{"compound": "monoclinic HfO2(001) between Ti3AlC(001) electrodes", "system": "Al atom (bonded to 1 O at 1.87 Å and 8 Ti at 2.76 to 3.04 Å; in the electrode's outer plane) in a stack", "method": "LAK ΔSCF on r2SCAN geometries", "remark": "atoms' shifts narrowly missed their lab check; one small model of the interface; the stack's own moments are left out; the frozen core made Al's shifts 12% off in test molecules", "Al 2p core-level shift (CLS) with respect to the mean line inside the electrode [eV]": 0.44}
{"compound": "4H-SiC(0001)/Al2O3 interface structure", "system": "Al atom (bonded to 4 O at 1.77 to 1.89 Å; 1.5 Å into the amorphous Al2O3 from the interface at the C face (000-1) of 4H-SiC) in a stack", "method": "r2SCAN ΔSCF on HSE06 geometries", "remark": "atoms' shifts narrowly missed their lab check; one small model of the interface; the frozen core made Al's shifts 12% off in test molecules", "Al 2p CLS vs. mean BE inside a-Al2O3 [eV]": 0.98}
{"compound": "monoclinic InGaZnO4", "space_group": "P2/m, #10", "system": "Al-H pair (Al_Ga–H_i), Ga and Zn ordered in rows, charge +1, atom: Al with 5 O at 1.80 to 2.02 Å, part of the defect", "method": "HSE06 ΔSCF on r2SCAN geometries", "remark": "such values missed their lab check, which had only other elements", "ΔEB(Al 2p) relative to Al_Ga (q = 0) [eV]": 0.67}
{"compound": "AlN", "system": "substitutional Si on the Al site, charge -1, atom: Al with 4 N at 1.90 to 2.00 Å and 1 Si at 2.45 Å, 2.5 Å from the defect", "method": "r2SCAN ΔSCF", "remark": "such values missed their lab check, which had only other elements", "Al 2p core-level shift relative to the perfect crystal [eV]": -0.89, "Al 2p BE shift due to initial-state effects, relative to the perfect lattice [eV]": -0.64, "core-hole screening component of the aluminum 2p XPS chemical shift vs. the defect-free crystal [eV]": -0.25}
{"compound": "Al2O3 on Al0.25Ga0.75N(0001)", "system": "Al atom (bonded to 4 O at 1.81 to 1.95 Å and 1 N at 1.95 Å; 1.0 Å into the amorphous Al2O3 from the interface at the N face (000-1) of Al0.25Ga0.75N) in a stack", "method": "PBEsol ΔSCF on HSE06 geometries", "remark": "atoms' shifts narrowly missed their lab check; one small model of the interface; the glass has partly ordered; the frozen core made Al's shifts 12% off in test molecules; includes this model's interface dipole", "Al 2p binding energy shift relative to the average inside the Al0.25Ga0.75N layer [eV]": 1.20, "ΔEB(Al 2p, initial state) relative to the Al0.25Ga0.75N interior mean [eV]": 0.74, "total minus initial-state Al 2p core-level shift (both relative to the mean line inside the Al0.25Ga0.75N) [eV]": 0.46}
{"compound": "corundum (Al2O3)", "system": "Mg-vacancy pair (Mg_Al–V_O), charge +1, atom: Al with 5 O at 1.78 to 1.94 Å, 2.2 Å from the defect", "method": "r2SCAN ΔSCF", "remark": "such values missed their lab check, which had only other elements", "Al 2p core-level shift relative to the perfect crystal [eV]": 0.72, "Al 2p BE shift due to initial-state effects, relative to the perfect lattice [eV]": 0.74, "core-hole screening component of the aluminum 2p XPS chemical shift vs. the defect-free crystal [eV]": -0.02}
{"compound": "a-Al2O3/a-InGaZnO4 stack", "system": "Al atom (bonded to 4 O at 1.76 to 1.81 Å; 3.1 Å from the defect's centre; 1.2 Å into the amorphous Al2O3 from the interface) at an O vacancy (charge 0; 2.0 Å into the amorphous Al2O3 from the interface) in a stack", "method": "PBEsol ΔSCF on HSE06 geometries", "remark": "atoms' shifts narrowly missed their lab check; one small model of the interface; includes a wider rearrangement of the stack; the frozen core made Al's shifts 12% off in test molecules; not converged with the cell's size", "change in the same atom's Al 2p binding energy on introducing the defect [eV]": 0.47, "Al 2p initial-state shift referenced to the same atom without the defect [eV]": 0.50}
{"compound": "Al2O3 on cation-terminated In0.5Ga0.5As(001)", "system": "Al atom (bonded to 4 O at 1.79 to 1.84 Å; 2.2 Å from the defect's centre; 4.6 Å into the amorphous Al2O3 from the interface) at an O vacancy (charge +2; 4.5 Å into the amorphous Al2O3 from the interface) in a stack", "method": "PBEsol ΔSCF on HSE06 geometries", "remark": "atoms' shifts narrowly missed their lab check; one small model of the interface; the alloy is an ordered stand-in; a final state kept from drawing electrons into an empty level; the frozen core made Al's shifts 12% off in test molecules", "change in the same atom's Al 2p binding energy on introducing the defect [eV]": 1.10, "Al 2p initial-state shift referenced to the same atom without the defect [eV]": 1.09, "final-state contribution to the Al 2p core-level shift relative to the same atom without the defect [eV]": 0.01}
{"compound": "a-Al2O3/a-SiO2 stack", "system": "Al atom (bonded to 1 H at 1.62 Å and 3 O at 1.71 to 1.81 Å; bonded to the added H; at the interface) at interstitial H (charge -1; 0.3 Å into the amorphous SiO2 from the interface) in a stack", "method": "HSE06 ΔSCF", "remark": "atoms' shifts narrowly missed their lab check; one small model of the interface; includes a wider rearrangement of the stack; atoms move off their sites; the frozen core made Al's shifts 12% off in test molecules", "change in the same atom's Al 2p binding energy on introducing the defect [eV]": -1.24}
{"compound": "Ga-terminated GaSb(001) capped with Al2O3", "system": "Al atom (bonded to 5 O at 1.74 to 1.97 Å; 2.8 Å into the amorphous Al2O3 from the interface) in a stack", "method": "HSE06 ΔSCF", "remark": "atoms' shifts narrowly missed their lab check; one small model of the interface; the frozen core made Al's shifts 12% off in test molecules", "Al 2p CLS vs. mean BE inside a-Al2O3 [eV]": -0.49}
{"compound": "pseudomorphic Al0.25Ga0.75N on GaN(0001)", "system": "Al atom (bonded to 4 N at 1.83 to 2.29 Å; 2.7 Å from the defect's centre; 1.7 Å into the Al0.25Ga0.75N from the interface at the N face (000-1) of GaN) at an N vacancy (charge +3; 0.9 Å into the GaN from the interface at the N face (000-1) of GaN) in a stack", "method": "HSE06 ΔSCF", "remark": "atoms' shifts narrowly missed their lab check; one small model of the interface; the alloy is an ordered stand-in; the frozen core made Al's shifts 12% off in test molecules", "Al 2p CLS vs. the mean BE in the defect-free Al0.25Ga0.75N interior [eV]": 1.61}
{"compound": "rhombohedral LaAlO3", "system": "La vacancy, charge -3, atom: Al with 6 O at 1.86 to 1.94 Å, 3.2 Å from the defect", "method": "r2SCAN ΔSCF", "remark": "such values missed their lab check, which had only other elements", "Al 2p core-level shift relative to the perfect crystal [eV]": -0.30, "Al 2p BE shift due to initial-state effects, relative to the perfect lattice [eV]": -0.32, "core-hole screening component of the aluminum 2p XPS chemical shift vs. the defect-free crystal [eV]": 0.02}
{"compound": "a-Al2O3/a-InGaZn4O7 stack", "system": "Al atom (bonded to 4 O at 1.77 to 1.89 Å; 1.3 Å from the defect's centre; 2.1 Å into the amorphous Al2O3 from the interface) at an O vacancy with added 2 H (charge +2; 1.4 Å into the amorphous Al2O3 from the interface) in a stack", "method": "PBEsol ΔSCF on HSE06 geometries", "remark": "atoms' shifts narrowly missed their lab check; one small model of the interface; includes a wider rearrangement of the stack; the frozen core made Al's shifts 12% off in test molecules", "Al 2p chemical shift from the average binding energy in the bulk-like region of the amorphous Al2O3 in the absence of the defect [eV]": 1.00, "initial-state Al 2p CLS vs. the mean line of the defect-free a-Al2O3 interior [eV]": 1.11, "Al 2p CLS, screening part (ref. mean line inside defect-free a-Al2O3) [eV]": -0.11}
{"compound": "a-Al2O3 between two TiN(001) contacts", "system": "Al atom (bonded to 4 O at 1.74 to 1.78 Å; 4.9 Å into the amorphous Al2O3 from the electrode's outer plane) in a stack", "method": "PBEsol ΔSCF on r2SCAN geometries", "remark": "atoms' shifts narrowly missed their lab check; one small model of the interface; the stack has a lower, rebuilt form; the shift's zero is unsure by a few tenths of an eV; the frozen core made Al's shifts 12% off in test molecules", "ΔBE(Al 2p) vs. the mean in amorphous Al2O3 at 3–5.5 Å from the metal [eV]": -0.42, "initial-state shift of the aluminum 2p binding energy from its average in the amorphous Al2O3 at distances of 3 to 5.5 Å from the metal [eV]": -0.50, "Al 2p binding-energy shift due to final-state effects (reference: average line in amorphous Al2O3, 3 to 5.5 Å from the metal) [eV]": 0.08}
{"compound": "amorphous Al2O3 film on ZnO(11-20)", "system": "Al atom (bonded to 5 O at 1.80 to 2.03 Å; 1.0 Å into the amorphous Al2O3 from the interface) in a stack", "method": "HSE06 ΔSCF", "remark": "atoms' shifts narrowly missed their lab check; one small model of the interface; the frozen core made Al's shifts 12% off in test molecules", "Al 2p CLS vs. mean BE inside a-Al2O3 [eV]": -0.27}
{"compound": "rutile SnO2", "space_group": "P42/mnm, #136", "system": "Al-Ta pair (Al_Sn–Ta_Sn), charge 0, atom: Al with 6 O at 1.91 to 2.08 Å, part of the defect", "method": "PBEsol ΔSCF on r2SCAN geometries", "remark": "such values missed their lab check, which had only other elements", "ΔEB(Al 2p) relative to Al_Sn (q = -1) [eV]": 0.70}
{"compound": "a-HfO2/a-Al2O3 stack", "system": "Al atom (bonded to 4 O at 1.75 to 1.80 Å; 1.6 Å from the defect's centre; 0.9 Å into the amorphous Al2O3 from the interface) at an O vacancy (charge +2; 1.0 Å into the amorphous Al2O3 from the interface) in a stack", "method": "r2SCAN ΔSCF on HSE06 geometries", "remark": "atoms' shifts narrowly missed their lab check; one small model of the interface; includes a wider rearrangement of the stack; the frozen core made Al's shifts 12% off in test molecules", "Al 2p chemical shift from the average binding energy in the bulk-like region of the amorphous Al2O3 in the absence of the defect [eV]": 0.52}
{"compound": "cubic C", "space_group": "Fd-3m, #227", "system": "Al-N pair (Al_C–N_C), charge 0, atom: Al with 1 N at 1.76 Å and 3 C at 1.76 Å, part of the defect", "method": "r2SCAN ΔSCF", "remark": "such values missed their lab check, which had only other elements", "ΔEB(Al 2p) relative to Al_C (q = -1) [eV]": 1.81, "Al 2p BE shift due to initial-state effects, relative to the Al-on-C defect at q = -1 [eV]": 1.70, "final-state screening term in ΔEB(Al 2p) relative to Al_C(q = -1) [eV]": 0.11}
{"compound": "a-Al2O3/a-InGa3Zn2O8 stack", "system": "Al atom (bonded to 5 O at 1.77 to 2.06 Å; 3.4 Å into the amorphous Al2O3 from the interface) in a stack", "method": "HSE06 ΔSCF", "remark": "atoms' shifts narrowly missed their lab check; one small model of the interface; the frozen core made Al's shifts 12% off in test molecules", "Al 2p CLS vs. mean BE inside a-Al2O3 [eV]": 0.29}
{"compound": "Al2O3 on Si(001)", "system": "Al atom (bonded to 5 O at 1.76 to 1.97 Å; 1.9 Å from the defect's centre; 2.1 Å into the amorphous Al2O3 from the interface) at an O vacancy (charge 0; 0.2 Å into the amorphous Al2O3 from the interface) in a stack", "method": "r2SCAN ΔSCF on HSE06 geometries", "remark": "atoms' shifts narrowly missed their lab check; one small model of the interface; includes a wider rearrangement of the stack; the frozen core made Al's shifts 12% off in test molecules", "Al 2p chemical shift from the average binding energy in the bulk-like region of the amorphous Al2O3 in the absence of the defect [eV]": -0.27}
{"compound": "amorphous Al2O3 layer contacted on both sides by Pt(111)", "system": "Al atom (bonded to 5 O at 1.81 to 2.02 Å; 3.9 Å into the amorphous Al2O3 from the electrode's outer plane) in a stack", "method": "PBEsol ΔSCF on r2SCAN geometries", "remark": "atoms' shifts narrowly missed their lab check; one small model of the interface; the shift's zero is unsure by a few tenths of an eV; the frozen core made Al's shifts 12% off in test molecules", "ΔBE(Al 2p) vs. the mean in amorphous Al2O3 at 3–5.5 Å from the metal [eV]": 0.25, "initial-state shift of the aluminum 2p binding energy from its average in the amorphous Al2O3 at distances of 3 to 5.5 Å from the metal [eV]": 0.15, "Al 2p binding-energy shift due to final-state effects (reference: average line in amorphous Al2O3, 3 to 5.5 Å from the metal) [eV]": 0.10}
{"compound": "beta-Ga2O3", "system": "Al-O pair (Al_Ga–O_i), charge -2, on the Ga site with 6 O at 1.94 to 2.08 Å, atom: Al with 6 O at 1.76 to 1.98 Å, part of the defect", "method": "HSE06 ΔSCF on r2SCAN geometries", "remark": "such values missed their lab check, which had only other elements", "ΔEB(Al 2p) relative to Al_Ga (q = 0) [eV]": -1.10}
{"compound": "Al2O3 film on the GaN(0001) substrate", "system": "Al atom (bonded to 1 H at 1.80 Å and 5 O at 1.87 to 2.03 Å; bonded to the added H; 4.2 Å into the amorphous Al2O3 from the interface at the N face (000-1) of GaN) at interstitial H (charge -1; 5.0 Å into the amorphous Al2O3 from the interface at the N face (000-1) of GaN) in a stack", "method": "r2SCAN ΔSCF on HSE06 geometries", "remark": "atoms' shifts narrowly missed their lab check; one small model of the interface; the glass has partly ordered; the frozen core made Al's shifts 12% off in test molecules", "Al 2p chemical shift from the average binding energy in the bulk-like region of the amorphous Al2O3 in the absence of the defect [eV]": -0.25}
{"compound": "a-ZrO2/a-Al2O3 stack", "system": "Al atom (bonded to 4 O at 1.78 to 1.92 Å; 2.1 Å from the defect's centre; 0.1 Å into the amorphous Al2O3 from the interface) at an O vacancy (charge +2; 0.6 Å into the amorphous ZrO2 from the interface) in a stack", "method": "HSE06 ΔSCF", "remark": "atoms' shifts narrowly missed their lab check; one small model of the interface; includes a wider rearrangement of the stack; the frozen core made Al's shifts 12% off in test molecules", "change in the same atom's Al 2p binding energy on introducing the defect [eV]": 0.88}
{"compound": "α-quartz SiO2", "space_group": "P3221, #154", "system": "Al-vacancy pair (Al_Si–V_O), charge -1, atom: Al with 3 O at 1.73 to 1.75 Å and 1 Si at 2.51 Å, part of the defect", "method": "HSE06 ΔSCF on r2SCAN geometries", "remark": "such values missed their lab check, which had only other elements", "ΔEB(Al 2p) relative to Al_Si (q = -1) [eV]": -0.09}
{"compound": "orthorhombic Hf0.5Zr0.5O2(100) on amorphous Al2O3", "system": "Al atom (bonded to 5 O at 1.80 to 1.93 Å; 0.8 Å into the amorphous Al2O3 from the interface) in a stack", "method": "HSE06 ΔSCF", "remark": "atoms' shifts narrowly missed their lab check; one small model of the interface; the alloy is an ordered stand-in; the frozen core made Al's shifts 12% off in test molecules", "Al 2p CLS vs. mean BE inside a-Al2O3 [eV]": -0.03}
{"compound": "In-terminated InAs(001) capped with Al2O3", "system": "Al atom (bonded to 5 O at 1.81 to 2.21 Å; 1.4 Å into the amorphous Al2O3 from the interface) in a stack", "method": "r2SCAN ΔSCF on HSE06 geometries", "remark": "atoms' shifts narrowly missed their lab check; one small model of the interface; the frozen core made Al's shifts 12% off in test molecules", "Al 2p CLS vs. mean BE inside a-Al2O3 [eV]": 0.42}
{"compound": "Mo(110)/a-Al2O3/Mo(110) stack with 6.2 extra O atoms per nm²", "system": "Al atom (bonded to 4 O at 1.80 to 1.96 Å and 2 Mo at 2.70 to 2.78 Å; 1.6 Å from the defect's centre; 2.4 Å into the amorphous Al2O3 from the electrode's outer plane) at an O vacancy (1.2 Å outside the electrode's outer plane) in a stack", "method": "PBEsol ΔSCF on r2SCAN geometries", "remark": "atoms' shifts narrowly missed their lab check; one small model of the interface; the stack has a lower, rebuilt form; the shift's zero is unsure by a few tenths of an eV; the frozen core made Al's shifts 12% off in test molecules", "ΔEB(Al 2p) relative to the mean EB 3 to 5.5 Å from the metal in amorphous Al2O3 without the defect [eV]": -1.47, "initial-state term of ΔEB(Al 2p) relative to the mean EB at 3–5.5 Å from the metal in defect-free amorphous Al2O3 [eV]": -0.49, "Al 2p core-level shift due to final-state effects, taking as reference the mean line 3 to 5.5 Å from the metal in the defect-free amorphous Al2O3 layer [eV]": -0.98}
{"compound": "amorphous Al2O3 on amorphous In3GaZn2O8", "system": "Al atom (bonded to 5 O at 1.79 to 1.94 Å; 2.3 Å from the defect's centre; 5.5 Å into the amorphous Al2O3 from the interface) at an O vacancy (charge 0; 4.2 Å into the amorphous Al2O3 from the interface) in a stack", "method": "PBEsol ΔSCF on HSE06 geometries", "remark": "atoms' shifts narrowly missed their lab check; one small model of the interface; the frozen core made Al's shifts 12% off in test molecules", "Al 2p chemical shift from the average binding energy in the bulk-like region of the amorphous Al2O3 in the absence of the defect [eV]": -0.02, "initial-state Al 2p CLS vs. the mean line of the defect-free a-Al2O3 interior [eV]": 0.14, "Al 2p CLS, screening part (ref. mean line inside defect-free a-Al2O3) [eV]": -0.16}
{"compound": "Si", "system": "Al-N pair (Al_Si–N_Si), charge 0, atom: Al with 1 N at 2.12 Å and 3 Si at 2.47 Å, part of the defect", "method": "HSE06 ΔSCF on r2SCAN geometries", "remark": "such values missed their lab check, which had only other elements; one k-point can split like atoms by about 0.3 eV", "ΔEB(Al 2p) relative to Al_Si (q = -1) [eV]": 1.62}
{"compound": "single-layer WSe2 with an amorphous Al2O3 overlayer", "system": "Al atom (bonded to 6 O at 1.84 to 2.07 Å; 5.1 Å into the amorphous Al2O3 from the interface) in a stack", "method": "PBEsol ΔSCF on HSE06+D3(BJ) geometries", "remark": "atoms' shifts narrowly missed their lab check; one small model of the interface; the frozen core made Al's shifts 12% off in test molecules", "Al 2p CLS vs. mean BE inside a-Al2O3 [eV]": 0.13, "initial-state contribution to the Al 2p core-level shift relative to the mean line inside the amorphous Al2O3 [eV]": 0.20, "final-state term of ΔEB(Al 2p) relative to the mean line inside the a-Al2O3 [eV]": -0.07}
{"compound": "As-terminated GaAs(001) capped with Al2O3", "system": "Al atom (bonded to 5 O at 1.74 to 2.08 Å; 5.2 Å into the amorphous Al2O3 from the interface) in a stack", "method": "HSE06 ΔSCF", "remark": "atoms' shifts narrowly missed their lab check; one small model of the interface; the frozen core made Al's shifts 12% off in test molecules", "Al 2p CLS vs. mean BE inside a-Al2O3 [eV]": 0.08}